DFT results

Ge3SSe3Te2 (Cm, no. 8) | rev-vdW-DF2 | mean distance d_avg of the 6 nearest atoms from the Ge site 2.689 angstrom
rhombohedral BaBiO3 (R-3, no. 148), [0001] axis strained uniaxially by -2% | SCAN+rVV10 | calculated minimum direct band gap 1.239 eV
C4H15B11Br6Sn (P-1, no. 2) | HSE06+D3 | mass density 2.529 g/cc | nearest-neighbor distance averaged over all atoms 1.390 angstrom | a 7.688 angstrom | b-axis length 10.77 angstrom | c lattice constant 13.15 angstrom | mean distance d_avg of the 3 nearest atoms from the Sn site 2.118 angstrom
AgCl4 (C2/m, no. 12) | r²SCAN+D3(BJ) | mean distance d_avg of the 2 nearest atoms from the Cl site 2.613 angstrom
La6Al2NO (Fm-3m) | PBEsol+D3(BJ) | calculated energy band gap 0.00 eV
Ti2NbMoSe8 (Cm) | rVV10 | density of states N(E) averaged over approximately E_F ± 0.4 eV 0.605 states/eV per atom | spin polarization near the Fermi level 9.95 % | highest spin moment of any atom 0.419 Bohr magnetons
AlCu5Ni6 (Immm, no. 71), [010] axis strained uniaxially by -2% | DFT-r2SCAN | longest center-to-vertex distance in the Ni coordination polyhedron 2.558 angstrom | average lateral strain 0.923 %
CoGaNi2 (P4/mmm, no. 123), under biaxial strain of -1% in the (001) plane | DFT-PBEsol | volume per atom 10.9 Å³/atom
B19 MoPt, [100] axis strained uniaxially by +0.5% | DFT-PBEsol | volume per atom 14.9 Å³/atom
CdIn2O6Si (R3, no. 146), R3 chemical order, 62% hetero-pairs | SevenNet-0 (machine-learned potential) | Voigt–Reuss–Hill shear modulus 66.06 GPa | VRH-averaged elastic modulus E 173.8 GPa | highest zone-center phonon frequency of the computed cell 698.3 cm^-1 | total energy with respect to the R-3-ordered phase -0.367 meV atom⁻¹ | Poisson's ratio (Hill) 0.316 | polycrystalline P-wave velocity 6.083 km/s
Al2Hf2Ni3Pd (P3m1, no. 156), [11-20] axis strained uniaxially by -1% | BEEF-vdW | density of states N(E) averaged over approximately E_F ± 0.2 eV 0.600 states/eV per atom
CdGeSe (P3m1, no. 156) | rev-vdW-DF2 | density of states N(E) averaged over approximately E_F ± 0.2 eV 0.309 states/eV per atom | average band velocity magnitude at E_F 6.494 10⁵ m/s
La3RuSn (Pm-3m, no. 221) | DFT-HSE06 | E_f -0.56 eV per atom
C4H6N4O3Se2 (P-1, no. 2), at 3 GPa | HSE06+D3 | calculated energy band gap 4.00 eV
W2Co3Ni3 (R32) | DFT-PBEsol | density of states N(E) averaged over approximately E_F ± 0.2 eV 0.743 states/eV per atom
ordered ZrS0.2Se1.8 (P3m1, no. 156) | rVV10 | Voigt–Reuss–Hill shear modulus 22.63 GPa | VRH-averaged elastic modulus E 56.10 GPa | elastic tensor component C11 108.5 GPa | elastic tensor component C12 24.27 GPa | elastic tensor component C13 11.77 GPa